hexagonal AgAu2Mg3Y3 in No. 189
functional: DFT-PBEsol
volume: 22.2 Å^3/atom

monoclinic Cl7KMo2O2 in No. 15, selenium substitutional on chlorine (site 4 of 4), on 1 of 14 sublattice sites
functional: DFT-HSE06
substitution energy E_sub: 1.84 eV

half-Heusler CoGeNb, zirconium substitutional on niobium, on 1 of 8 sublattice sites
functional: DFT-r2SCAN
lattice parameter a: 5.692 Å
⟨d⟩ from the doped site to its 4 NNs: 2.523 Å
relative variation of the volume per atom: 1.151 %

rhombohedral Cl2KTl (11-20) in No. 160, thickness t = 10.8 Å
functional: BLYP
remark: doubtful: it includes the strain energy of another functional's geometry
γ_surf: 0.12 J m⁻²